Simulation summary

compound  space group  method  result
Y4Te3Se5  Fmm2  DFT (LDA)  average volume per atom 23.9 Å³ per atom
monoclinic InBiS (indium bismuth sulfide)  No. 12  r2SCAN+D3(BJ)  calculated band-gap energy 0.80 eV